Computed values

The band of the Si-O stretch of OH bonded to Hf and Si (one mode per cell) at the reacting site after the step Hf-O-H* + HfCl4 → Hf-O-HfCl3* + HCl (earlier: HfCl4 binds at O-H and loses Cl as HCl, then H2O replaces the grafted group's Cl with OH, releasing HCl (three times)) on α-cristobalite SiO2(101) with 4.9 single silanols per nm² (1.6 nm² cell) was studied in DFT-PBEsol (remark: the product may have lower forms), where its mean bond distance of the stretching bonds equals 1.693 Å.